First-principles data

Formula, Symmetry, Case, Functional, Remark, Result
hexagonal Os (osmium), P63/mmc, "platinum diffusion via vacancies, substitutional on the Os site, paired with V_Os", r²SCAN, not checked against measurements, migration barrier (within the (001) plane) 3.25 eV; upper bound on the migration barrier (in all three dimensions) 3.43 eV; top of the highest hop in which the guest moves (above the lowest guest-vacancy pair) 2.52 eV; solute-vacancy binding energy (positive if they attract) 0.43 eV
diffusion of the pair of substitutional W and a vacancy on Si sites along the (112)[1-10] symmetric tilt grain boundary in C11b MoSi2, -, -, r²SCAN, "not checked against measurements; the defect's lowest form includes an antisite, and might come apart", "migration barrier (along [1-10]) 2.74 eV; migration barrier (along [11-1]) 3.94 eV; migration barrier in the easiest direction minus the bulk's 1.63 eV; migration barrier in the easiest direction minus the bulk's, plus the segregation energy -0.95 eV"
the Ti vacancy on Si/Ti-terminated C54 TiSi2(100), -, "ideal cut, with a the shortest axis and c the longest", RPBE, the same calculation in r2SCAN missed its lab check on pure metals' adatoms; a lower path may exist; may depend on the cell's size; may not be converged with the cell's size; this ideal face wouldn't be stable in equilibrium, migration barrier (along [0-11]) 0.96 eV; migration barrier counted from the lowest metastable state on its path (along [0-11]) 0.64 eV
diffusion of the O self-interstitial in bulk monoclinic HfO2, -, charge state q = -2, r²SCAN, this method missed its lab check; no finite-size charge correction, migration barrier 0.23 eV
hexagonal Pd2Si (palladium silicide), P-62m, interstitial tungsten (W_i) diffusion, RPBE on r2SCAN geometries, "not checked against measurements; a lower, disordered structure isn't counted; the whole cell distorts, so it may depend on the cell's size", migration barrier (within the (001) plane) 1.86 eV; migration barrier (in all three dimensions) 2.13 eV; solution energy at the highest saddle (against bulk W) 4.40 eV
ZrSiO4, I41/amd, "He migration by the interstitial mechanism, path: the lowest for long-range travel along one line, charge 0", r²SCAN, not checked against measurements, migration barrier 0.05 eV; migration volume (positive if pressure raises the barrier) 0.2 Å³; slope of the migration barrier with tensile biaxial strain in the (001) plane -10 meV/%; slope of the migration barrier with tensile strain under uniaxial stress along [100] -5 meV/%
cubic HfC (hafnium carbide), Fm-3m, interstitial rhenium (Re_i) diffusion, r²SCAN, not checked against measurements, migration barrier (in all three dimensions) 0.56 eV; solution energy at the highest saddle (against bulk Re) 10.60 eV
cubic Ta (tantalum), Im-3m, interstitial zinc (Zn_i) diffusion, RPBE on r2SCAN geometries, not checked against measurements; activation energies built on it missed their lab check, migration barrier (in all three dimensions) 0.22 eV
orthorhombic Ni2Si (dinickel silicide), Pnma, "interstitial osmium (Os_i) diffusion, cell setting with b < a < c", PBEsol on r2SCAN geometries, not checked against measurements, migration barrier (along [010]) 2.05 eV; solution energy at the highest saddle (against bulk Os) 5.92 eV
trigonal Ta2C (tantalum hemicarbide), P-3m1, interstitial niobium (Nb_i) diffusion, r²SCAN, "not checked against measurements; a lower, disordered structure isn't counted", migration barrier (within the (001) plane) 2.60 eV; migration barrier (in all three dimensions) 3.22 eV; solution energy at the highest saddle (against bulk Nb) 11.17 eV
diffusion of the pair of substitutional Al and a vacancy on Ta sites along the (11-21) twin boundary in WC-type TaN, -, -, GGA-PBEsol, not checked against measurements, migration barrier (along [1-100]) 3.01 eV; migration barrier (along [11-2-6]) 3.01 eV
TiB2, P6/mmm, In migration by the interstitial mechanism, PBEsol on r2SCAN geometries, not checked against measurements, "migration barrier (within the (001) plane) 3.59 eV; upper bound on the migration barrier (in all three dimensions) 3.83 eV; energy of the true interstitial above the lowest form, where it takes a host atom's site 3.33 eV; migration barrier as a true interstitial, never resting on a host atom's site 0.26 eV"
orthorhombic TiSi (titanium monosilicide), Pnma, "interstitial aluminum (Al_i) diffusion, axes b < c < a", PBEsol on r2SCAN geometries, not checked against measurements, "migration barrier (along [100]) 2.21 eV; migration barrier (in all three dimensions) 2.23 eV; solution energy at the highest saddle (against bulk Al) 6.40 eV; energy of the true interstitial above the lowest form, where it takes a host atom's site 0.46 eV; migration barrier as a true interstitial, never resting on a host atom's site 1.77 eV"
ZrSi2, Cmcm, "V migration by the vacancy mechanism, on Zr's site, paired with a vacancy of Zr, axes c < a < b", optB86b-vdW on r2SCAN geometries, not checked against measurements; an upper bound; activation energies built on it missed their lab check, migration barrier (along [100]) 4.53 eV; upper bound on the migration barrier (within the (010) plane) 4.65 eV; upper bound on the migration barrier (in all three dimensions) 5.79 eV; top of the highest hop in which the guest moves (above the lowest guest-vacancy pair) 3.83 eV
tetragonal WSi2 (tungsten disilicide), I4/mmm, interstitial rhenium (Re_i) diffusion, optB86b-vdW on r2SCAN geometries, not checked against measurements, migration barrier (within the (001) plane) 1.33 eV; migration barrier (in all three dimensions) 1.93 eV
diffusion of the Ti vacancy along the Σ5 (001) twist grain boundary in rock-salt TiN, -, -, RPBE, not checked against measurements, "migration barrier (along [310]) 1.89 eV; migration barrier (along [-130]) 1.89 eV; migration barrier in the easiest direction minus the bulk's -1.64 eV; migration barrier in the easiest direction minus the bulk's, plus the segregation energy -2.51 eV"
cubic OsAl, Pm-3m, "nickel diffusion via vacancies, substitutional on the Os site, paired with V_Os", PBEsol on r2SCAN geometries, not checked against measurements; an upper bound; activation energies built on it missed their lab check, migration barrier (in all three dimensions) 3.14 eV; top of the highest hop in which the guest moves (above the lowest guest-vacancy pair) 2.32 eV
diffusion of the pair of substitutional S and a vacancy on Ni sites in bulk NiAl, -, -, r2SCAN+rVV10, the same calculation in r2SCAN missed its lab check, migration barrier 2.93 eV
tetragonal Ru2Al3, I4/mmm, "potassium diffusion via vacancies, substitutional on the Al site, paired with V_Al", RPBE on r2SCAN geometries, not checked against measurements; an upper bound; activation energies built on it missed their lab check, migration barrier (within the (001) plane) 1.90 eV; upper bound on the migration barrier (in all three dimensions) 3.72 eV
Ta4N5, I4/m, Fe migration by the interstitial mechanism, r²SCAN, not checked against measurements; a lower path may be missing, migration barrier (in all three dimensions) 4.74 eV; solution energy at the highest saddle (against bulk Fe) 6.63 eV
cubic ZrN (zirconium nitride), Fm-3m, interstitial antimony (Sb_i) diffusion, PBEsol on r2SCAN geometries, not checked against measurements, "migration barrier (in all three dimensions) 2.94 eV; solution energy at the highest saddle (against bulk Sb) 15.18 eV; energy of the true interstitial above the lowest form, where it takes a host atom's site 2.82 eV; migration barrier as a true interstitial, never resting on a host atom's site 0.20 eV"
diffusion of the pair of substitutional P and a vacancy on Co sites in bulk fluorite CoSi2, -, -, r²SCAN, not checked against measurements; a path might leave an antisite behind, migration barrier 2.28 eV
hexagonal MoC (molybdenum monocarbide), P-6m2, interstitial lithium (Li_i) diffusion, RPBE on r2SCAN geometries, not checked against measurements, migration barrier (within the (001) plane) 3.51 eV; upper bound on the migration barrier (in all three dimensions) 4.44 eV; solution energy at the highest saddle (against bulk Li) 6.01 eV
cubic RuTi, Pm-3m, "germanium diffusion via vacancies, substitutional on the Ti site, paired with V_Ti", optB86b-vdW on r2SCAN geometries, not checked against measurements; an upper bound; activation energies built on it missed their lab check, migration barrier (in all three dimensions) 2.65 eV; top of the highest hop in which the guest moves (above the lowest guest-vacancy pair) 1.82 eV
Hf, P63/mmc, "Li migration by the vacancy mechanism, on Hf's site, paired with a vacancy of Hf", r²SCAN, not checked against measurements, migration barrier (within the (001) plane) 0.95 eV; upper bound on the migration barrier (in all three dimensions) 1.04 eV; top of the highest hop in which the guest moves (above the lowest guest-vacancy pair) 0.67 eV; solute-vacancy binding energy (positive if they attract) 0.04 eV
cubic PtAl2 (platinum dialuminide), Fm-3m, "germanium diffusion via vacancies, substitutional on the Al site, paired with V_Al", optB86b-vdW on r2SCAN geometries, not checked against measurements; activation energies built on it missed their lab check, migration barrier (in all three dimensions) 1.11 eV; top of the highest hop in which the guest moves (above the lowest guest-vacancy pair) 1.11 eV
NbAl3, I4/mmm, "Al migration by the vacancy mechanism, self-diffusion", PBEsol on r2SCAN geometries, not checked against measurements; activation energies built on it missed their lab check, migration barrier (within the (001) plane) 0.87 eV; upper bound on the migration barrier (in all three dimensions) 1.20 eV
cubic NbC (niobium carbide), Fm-3m, interstitial tin (Sn_i) diffusion, RPBE on r2SCAN geometries, not checked against measurements; the ideal crystal is unstable in this method, "migration barrier (in all three dimensions) 3.84 eV; solution energy at the highest saddle (against bulk Sn) 14.86 eV; energy of the true interstitial above the lowest form, where it takes a host atom's site 2.34 eV; migration barrier as a true interstitial, never resting on a host atom's site 1.50 eV"
Ta2N, P-31m, Os migration by the interstitial mechanism, RPBE on r2SCAN geometries, not checked against measurements, migration barrier (within the (001) plane) 2.13 eV; migration barrier (in all three dimensions) 2.62 eV; solution energy at the highest saddle (against bulk Os) 8.17 eV
cubic RhAl (rhodium aluminide), Pm-3m, "tungsten diffusion via vacancies, substitutional on the Rh site, paired with V_Rh", RPBE on r2SCAN geometries, not checked against measurements; activation energies built on it missed their lab check, migration barrier (in all three dimensions) 3.46 eV; top of the highest hop in which the guest moves (above the lowest guest-vacancy pair) 3.46 eV
hexagonal NbB2 (niobium diboride), P6/mmm, "antimony diffusion via vacancies, substitutional on the Nb site, paired with V_Nb", optB86b-vdW on r2SCAN geometries, not checked against measurements; activation energies built on it missed their lab check, migration barrier (within the (001) plane) 5.23 eV; upper bound on the migration barrier (in all three dimensions) 7.82 eV; top of the highest hop in which the guest moves (above the lowest guest-vacancy pair) 1.67 eV
cubic Mo3Si (trimolybdenum silicide), Pm-3n, "zinc diffusion via vacancies, substitutional on the Mo site, paired with V_Mo", r²SCAN, not checked against measurements; an upper bound; activation energies built on it missed their lab check, migration barrier (in all three dimensions) 2.49 eV; top of the highest hop in which the guest moves (above the lowest guest-vacancy pair) 1.04 eV